At the PBE0-D3(BJ) level, the gas-phase reaction SnH3(iPr) → SnH2 + C3H8 (remark: not checked against measurements) shows a Δ‡H at 298 K (one step) of 205.3 kJ mol⁻¹ and an activation entropy ΔS‡ at T = 298 K and p = 1 bar for a single step of 3 J/(mol K).